DFT results

r2SCAN meta-GGA gives Pd5Ni (101) (P4/mmm) (thickness t = 10.6 Å) an electronic DOS in a window of about ±0.2 eV centered on the Fermi energy of 1.019 states/eV per atom, a spin polarization around the Fermi energy of -55.53 % and a maximum site-projected spin moment of 1.243 μB.

r2SCAN+rVV10 gives Zr2Co3Al (10-10) (P63/mmc) (thickness t = 8.7 Å) an electronic DOS in a window of about ±0.2 eV centered on the Fermi energy of 1.004 states/eV per atom.

HSEsol gives YScGa (P4/nmm) an electronic DOS in a window of about ±0.2 eV centered on the Fermi energy of 0.775 states/eV per atom.

vdW-DF-cx gives ScTiSi (001) (P4/nmm) (thickness t = 7.2 Å) an electronic DOS in a window of about ±0.2 eV centered on the Fermi energy of 0.760 states/eV per atom.

r2SCAN meta-GGA predicts that the (001) surface of V (Pm-3n) (6.5 Å film) has an electronic DOS in a window of about ±0.2 eV centered on the Fermi energy of 1.470 states/eV per atom.

optB86b-vdW predicts that a two-dimensional (2D) nanosheet of HfTiTe4 (P2/m) (N = 3 layers) has an electronic DOS in a window of about ±0.2 eV centered on the Fermi energy of 0.341 states/eV per atom.

r2SCAN+SOC predicts that TiWN (110) (I41md) (thickness t = 4.5 Å) has an electronic DOS in a window of about ±0.2 eV centered on the Fermi energy of 0.833 states/eV per atom.

BLYP predicts that Sr2AlO4 (100) (I4/mmm) (thickness t = 9.4 Å) has an electronic DOS in a window of about ±0.2 eV centered on the Fermi energy of 0.932 states/eV per atom.

DFT (PBEsol) gives Ta8Pt (001) (Fmmm) (thickness t = 20.5 Å) an electronic DOS in a window of about ±0.2 eV centered on the Fermi energy of 0.976 states/eV per atom.

r2SCAN+SOC gives Ba2PtCu (11-20) (R3m) (thickness t = 4.4 Å) an electronic DOS in a window of about ±0.2 eV centered on the Fermi energy of 0.887 states/eV per atom.

HSEsol gives ZrRuPdGa (100) (I-4m2) (thickness t = 6.3 Å) an electronic DOS in a window of about ±0.2 eV centered on the Fermi energy of 0.602 states/eV per atom.

r2SCAN+rVV10 predicts that ZrCuGa (110) (F-43m) (thickness t = 8.4 Å) has an electronic DOS in a window of about ±0.2 eV centered on the Fermi energy of 0.571 states/eV per atom.

DFT-LDA gives Ti2VSn (110) (P4/mmm) (thickness t = 9.3 Å) an electronic DOS in a window of about ±0.2 eV centered on the Fermi energy of 1.379 states/eV per atom.

HSE06 hybrid DFT predicts that a (11-20) slab of CaNiSi2 (around 8 Å in thickness, indices relative to the ordered structure's axes, outermost Ca exchanged for Ba) has an electronic DOS in a window of about ±0.2 eV centered on the Fermi energy of 0.356 states/eV per atom.

HISS gives Zr2Rh2Au (100) (P4/mbm) (thickness t = 7.3 Å) (remark: doubtful: the cells may differ in a second way, such as a distortion that only some of them made, so their differences needn't come from the stated change) an electronic DOS in a window of about ±0.2 eV centered on the Fermi energy of 0.556 states/eV per atom.

DFT (PBEsol) gives the (10-11) surface of W7Ni6 (R-3m) (8.1 Å film) an electronic DOS in a window of about ±0.2 eV centered on the Fermi energy of 1.042 states/eV per atom.